Task: estimate the r2SCAN+SOC result for a neutral C interstitial in RhPt2Cu8 (C2/m) (33-atom cell).
Answer: electronic DOS in a window of about ±0.4 eV centered on the Fermi energy 0.452 states/eV per atom

Q: What does GGA-PBEsol give for Ta2TiHfGe2 (#107)?
A: The c33 is 329.5 GPa, the c44 is 66.30 GPa and the Poisson's ratio (Hill) is 0.348.

Q: What does r²SCAN give for PtCo4Mo (#216) (remark: doubtful)?
A: The electronic DOS in a window of about ±0.4 eV centered on the Fermi energy is 1.085 states/eV per atom, the spin polarization around the Fermi energy is -50.58 % and the largest atomic spin magnetic moment is 1.833 Bohr magnetons.

Q: What does GGA-PBEsol give for a neutral missing indium atom (v_In) in InIr2Mg (#225) (relative to the pure elements, supercell of 32 atoms) (remark: doubtful)?
A: The formation energy is 4.30 eV.

Q: What does BLYP give for neutral antisite gallium on the platinum sublattice (Ga_Pt) (4-fold site) in Ga4Pt3IrSr2 (#115) (30-atom supercell)?
A: The electronic DOS in a window of about ±0.4 eV centered on the Fermi energy is 0.472 states/eV per atom.

Task: estimate the SevenNet-l3i5 (machine-learned potential) result for Ni5Ti3 (#123).
Answer: lowest zone-center optical phonon frequency (negative if imaginary) 76.47 cm-1

Task: estimate the HSE result for In2Rb2As2O(010) (#12) (film 10.7 angstroms in thickness).
Answer: IP 4.32 eV

Q: What does HSE give for Ga2NiRh3(110) (#123) (film 8.4 angstroms in thickness)?
A: The theoretical bandgap energy is 0.00 eV.

Q: What does GGA-PBEsol give for Cr6FeCoB4 (Amm2)?
A: The density ρ is 7.328 g cm⁻³, the mean nearest-neighbor separation is 2.126 angstrom, the a-axis lattice constant is 4.172 angstrom, the lattice parameter b is 7.090 angstrom, the lattice parameter c is 7.201 angstrom and the Fe–neighbour distance averaged over the 15 closest atoms is 2.471 angstrom.

Task: estimate the GGA-PBEsol result for BiHgBaNa(110) (#216) (film 14.1 angstroms in thickness).
Answer: IP 3.38 eV

Q: What does r²SCAN give for Hf2ZrRu9C3 (P-3m1)?
A: The volume is 13.4 A^3/atom.

Task: estimate the GGA-PBEsol result for neutral interstitial lithium (Li_i) in LaOH (#216) (24-atom supercell) (remark: doubtful).
Answer: total spin moment per cell 1 Bohr magnetons

Q: What does HSE06+D3(BJ) give for an arsenic dopant on a sulfur site (As_S) (site 4 of 4) in Pt5S4Se3Te3 (#1) (1/8 substitution)?
A: The energy of substitution is 0.27 eV.

Task: estimate the GGA-PBEsol result for a bismuth dopant on a tellurium site (Bi_Te) (next to 1 Cd, 1 Pb and 4 Sn) in SnCdPb2Te4 (#99) (1/16 substitution).
Answer: electronic DOS in a window of about ±0.4 eV centered on the Fermi energy 0.235 states/eV per atom

Task: estimate the BEEF-vdW result for Al8RhRu3 (#71).
Answer: heat of formation -0.69 eV per atom

Task: estimate the vdW-DF3-opt1 result for a (100)-cut slab of AgCsBr2 (t ≈ 10 Å, outermost Ag atoms replaced with Au).
Answer: IP 5.74 eV